Calculated properties

[derived from HSE06, and from the study of doping limits (r²SCAN+rVV10, against HSE06's band edges)] Cd5Al2Te8 [I-4m2]: energy difference between the n-type and p-type doping limits = 1.12 eV
[derived from HSE06, and from the study of doping limits (r²SCAN, against HSE06's band edges)] Ga₄GeSb₂Te [#82]: energy difference between the n-type and p-type doping limits = 0.40 eV
[derived from HSE06, and from the study of doping limits (r²SCAN, against HSE06's band edges)] Mg₂HgSe₃ [#9]: energy difference between the n-type and p-type doping limits = 1.96 eV
[derived from HSE06, and from the study of doping limits (r²SCAN+rVV10, against HSE06's band edges)] Cu₂CdSnTe₂S₂ [#42]: energy difference between the n-type and p-type doping limits = 0.51 eV
[derived from HSE06, and from the study of doping limits (r²SCAN+rVV10, against HSE06's band edges)] Mg₃TeSe₂ [#36]: energy difference between the n-type and p-type doping limits = 3.38 eV